Calculated properties

At the r2SCAN+U level, ScVO3 (space group Pnma) shows a theoretical density of 4.62 g cm⁻³ and an E_compound − E_competing phases of 35 meV atom⁻¹. According to full matrix elements in PBEsol, on HSE06's bands, red copper oxide (space group No. 224) (carriers: electrons) has a full-matrix-element electron mobility of 330 cm2/V·s. According to DFT (r2SCAN), Ge3Si (space group No. 156) has a theoretical density of 4.64 g cm⁻³, an E_compound − E_competing phases of 25 meV atom⁻¹ and an atomisation energy per atom of 4.05 eV atom⁻¹. According to DFT (r2SCAN), the (131) face of Hf3C2N (space group No. 12) has an E_vac − EF of 3.01 eV. At the DFT (r2SCAN) level, the (310) face of ZnBe3Te4 (space group No. 215) (remark: perhaps lowered by a distortion) shows a surface energy γ of 0.60 J/m². According to G0W0@r2SCAN, Pd2Te (space group No. 62) has a τe at 2 eV (G₀W₀) of 7.7 fs, a G0W0 electron inelastic mean free path at 2 eV of 3.6 nm, a G0W0 electron inelastic mean free path at 5 eV of 1.7 nm, a G0W0 hole lifetime at 2 eV of 6.2 fs and an inelastic scattering length of holes at 2 eV in the G0W0 approximation of 0.8 nm. At the r2SCAN+rVV10 level, the (0001) surface of Po3Te2 (space group R-3m) shows a surface energy γ of 0.41 J/m². According to DFT (r2SCAN), Y2Zr3Pt6Sb6 (space group No. 8) has a bulk modulus B of 112 GPa. At the r2SCAN+rVV10 level, PbPt2Te3 (space group No. 164) shows a mean atomic volume of 25.9 Å³ per atom. At the DFT (r2SCAN) level, TaNb2Mo3 (space group No. 164) shows a mean atomic volume of 16.7 Å³ per atom. According to DFT (r2SCAN), barium digermanide (space group No. 164) has a bulk modulus B of 48 GPa. According to r2SCAN+rVV10, the (010) face of Li2BeSnTe4 (space group No. 7) has an E_vac − E_VBM of 5.80 eV.